First-principles data

[rev-vdW-DF2] bare Ir(111), ordered monolayer of the sulfonic acid C4H10O3S (R-SO3H → RSO3* + ½ H2, R = butyl), 3.93 molecules per nm², 1 per cell (remark: this kind of calculation missed its lab check; such tilts were far too large): tilt angle of the tails relative to the surface normal = 38 deg